Computed values

Crystal; Space group; Case; Method; Remark; Result
monoclinic ordered Ge0.4375Si0.5625; Pm, monoclinic; silicon-site phosphorus (site 5 of 9), on 1 of 18 sublattice sites; DFT (PBEsol); doubtful; substitution energy 0.25 eV
Hf4CN2; I4/mmm; (100) surface, 4.5 Å film; r2SCAN meta-GGA; -; density of states N(E) averaged over approximately EF ± 0.2 eV 0.332 states/eV per atom